Calculations on Co4HfGe6 (I-42m) with MACE-MPA-0 (machine-learned potential) yield an enthalpy of formation of -0.29 eV per atom. With DFT-PBEsol, we obtain for CdAg2GeSeTe3 (Cm) an enthalpy of formation of -0.14 eV per atom.